Formula & Symmetry & Case & Functional & Remark & Result \\
\hline
cubic zinc telluride & - & substitutional cobalt impurity at the zinc site (CoZn), net spin 3 μB at charge 0 and 2 μB at charge -1 & r2SCAN & such values missed their lab check & emission width at 0 K (electron capture at charge 0) 0.11 eV; emission width at 0 K (hole capture at charge -1) 0.11 eV \\
hexagonal lanthana & - & substitutional tin impurity at the lanthanum site (SnLa), net spin 0 μB at charge +1 and 1 μB at charge 0, in a metastable form at charge 0 & DD-r2SCAN + one-dimensional multiphonon theory with HSE06 coupling & one charge is never the lowest (negative U); the carrier changes its orbital on the way; one vibration describes it poorly; from an extrapolated curve; other routes probably dominate; such values missed their lab check badly, and real capture can be far faster & direct multiphonon capture cross-section at 300 K (electron capture at charge +1) 1.7e-15 cm² \\
zinc-blende boron arsenide & - & antimony interstitial migration, path: the lowest for long-range travel, charge +1 & r2SCAN & not checked against measurements & migration barrier 3.24 eV; migration volume (positive if pressure raises the barrier) -2.9 Å³; slope of the migration barrier with tensile biaxial strain in the (001) plane (minimum over orientations) -32 meV/%; slope of the migration barrier with tensile biaxial strain in the (001) plane (maximum over orientations) 134 meV/%; slope of the migration barrier with tensile strain under uniaxial stress along [110] (minimum over orientations) -108 meV/%; slope of the migration barrier with tensile strain under uniaxial stress along [110] (maximum over orientations) 131 meV/% \\
reaction Ru(C6H6)(chd)* → Ru(cyclo[CH2CHCHCHCHCH])(C6H6)* + H* on Ru(10-15) & - & chd: 1,3-cyclohexadiene & rev-vdW-DF2 & this method missed its lab check; an adsorbate's ring lies on the surface, and has nearly left its metal; DFT didn't follow the whole path & activation barrier from the adsorbed reactant 0.42 eV \\
α-cristobalite SiO2(101) with 4.9 single silanols per nm² & - & band of the umbrella of CH3 bonded to Si (3 modes per cell) at the reacting site before the step O-SiMe3* + ZrCp(NMe2)3 → O-Zr(C5H5)(NMe2)2* + SiMe3(NMe2) (earlier: SiMe3(NMe2) binds at O-H and loses NMe2 as HNMe2), 1.6 nm² cell & r2SCAN+rVV10 & such values missed their lab check in r2SCAN+rVV10 & harmonic wavenumber (intensity-weighted mean) 1272 cm-1; harmonic wavenumber with D in place of H 1013 cm-1 \\
interstitial O atom near the interface of a HfO₂ layer on Si(001) & - & 0.6 Å into the Si from interface 2, the lower (001) face of Si against HfO2, bonded to 2 Si at charge 0, bonded to 1 Hf + 1 Si at charge -2, Fermi level at the VBM of Si, against O2 molecules & r2SCAN & one site in one model; not checked against measurements & formation energy (charge 0) -3.94 eV \\
amorphous In-Ga-Zn oxide (In:Ga:Zn = 5:1:6) & - & Zn atom (bonded to 4 O at 1.97 to 2.02 Å), defect-free, quenched sample 6 & r2SCAN with semicore states & such values missed their lab check; a learned potential made the glass & quadrupole coupling C_Q of ⁶⁷Zn 32.0 MHz \\
monoclinic zirconium dioxide & P2₁/c & pair made of a substitutional germanium impurity at the zirconium site and a substitutional germanium impurity at the zirconium site (GeZr–GeZr), charge 0, atom: Ge with 6 O at 1.87 to 2.28 Å, part of the defect & r2SCAN & - & Bader charge of Ge (ground state) 2.49 e \\
4H-SiC & P63mc & S on C's site next to interstitial H, on the quasi-cubic site of C, net spin 0 μB at charge +3 and 1 μB at charge +2 & r2SCAN & a lower electronic state was found; it has rearranged away from the named sites; one charge is never the lowest (negative U); the pair isn't bound at some charges; one vibration describes it poorly; such barriers missed their lab check, and real ones can be far lower & classical capture barrier from the configuration-coordinate curves (hole capture at charge +2) 0.35 eV \\
amorphous In-Ga-Zn oxide (In:Ga:Zn = 2:2:1) & - & O atom (of a hydroxyl; neighbours In at 2.09 Å (which has 5 O), In at 2.28 Å (6 O); H at 0.977 Å; 0.98 Å from the defect) at interstitial H (charge +1; as a hydroxyl; nearest metals In at 2.4 Å, In at 2.6 Å, Ga at 2.7 Å, In at 3.1 Å and In at 3.3 Å), 1 eV broadening, energy scale calibrated to ZnO's measured peak & r2SCAN with a full core hole & not checked against measurements; a learned potential made the glass; includes a lasting rearrangement of the glass & peak cross-section of the O K-edge absorption (1st of 3 peaks) 0.86 Mb; peak cross-section of the O K-edge absorption (2nd of 3 peaks) 1.04 Mb; peak cross-section of the O K-edge absorption (3rd of 3 peaks) 0.48 Mb \\
trinickel aluminide & Pm3̄m & anti-site disordering, long-range order parameter 0.00, where 1 is ordered and 0 random, begun with parallel moments & PBEsol & - & typical distance from Al to the nearest Al 2.59 Å; typical distance from Al to the nearest Ni 2.39 Å; typical distance from Ni to the nearest Ni 2.44 Å \\
α-aluminum oxide & R3̄c & pair made of a substitutional carbon impurity at the oxygen site and a substitutional nitrogen impurity at the oxygen site (CO–NO), charge +2, C1 symmetry, atom: the defect's C, with 1 N, 1 O and 3 Al as neighbours & r2SCAN & - & on-site force constant (stiffest axis, with all other atoms held) 35.6 eV/Å²; on-site force constant (middle axis, with all other atoms held) 19.6 eV/Å²; on-site force constant (softest axis, with all other atoms held) 14.5 eV/Å² \\
wurtzite AlN & P63mc & Na on Al's site, charge +2, spin 1, about C3v symmetry, nucleus: N with 4 Al at 1.86 to 1.90 Å, 2.86 Å from the atom with the most spin, mean of 6 alike & DD-PBE0 on HSE06 geometries & the ground state is unsure; may be spin-contaminated & isotropic ¹⁴N hyperfine coupling a 1.74 MHz; axial ¹⁴N hyperfine coupling b (A∥ = a + 2b) 1.51 MHz; quadrupole coupling eQVzz/h of ¹⁴N 0.14 MHz; net spin on the atom (in its Voronoi cell) 0.052 electrons \\
2×1-reconstructed Si(001), otherwise H-terminated & - & reaction SiF4(g) → SiF3* + F* (dissociative adsorption) at neighbouring atoms of two dimers in one row (bare Si and bare Si), 2.36 nm² cell & r2SCAN+rVV10 & this method missed its lab check on barriers & activation barrier (from the adsorbed state) 0.49 eV; transition-state energy (relative to the separated reactants) 0.23 eV; reverse barrier 2.28 eV; overall barrier (largest rise from any state to a later one) 0.49 eV \\
a-In–Ga–Zn–O with cation ratio In:Ga:Zn = 5:1:3 & - & O atom (bonded to 4 In; to 4 In and 1 Zn without the defect; 3.51 Å from the defect) at an O vacancy holding one H (charge -1; as H on metal; the missing O was bonded to 2 In and 2 Zn; nearest metals In at 1.7 Å, In at 2.0 Å, Zn at 2.3 Å, Zn at 2.9 Å and Ga at 3.6 Å) & LAK on r2SCAN geometries & such values missed their lab check; a learned potential made the glass; it may ionize in a larger cell; metals trap two of the electrons, and in HSE06 such forms are almost never as stable as charge +1; the sign means little, as η is near 1 & quadrupole coupling C_Q of ¹⁷O -2.20 MHz \\
zircon-type hafnium orthosilicate & - & pair made of a substitutional lanthanum impurity at the hafnium site and a substitutional lanthanum impurity at the hafnium site (LaHf–LaHf), charge 0, spin 1, about C1 symmetry, nucleus: Hf with 8 O at 2.03 to 2.30 Å, 2.09 Å from the atom with the most spin & DD-PBE0 on HSE06 geometries & the defect's images may have set the spin's place; the isotropic part lacks core polarization & isotropic ¹⁷⁷Hf hyperfine coupling a -9.12 MHz; axial ¹⁷⁷Hf hyperfine coupling b (A∥ = a + 2b) -0.30 MHz \\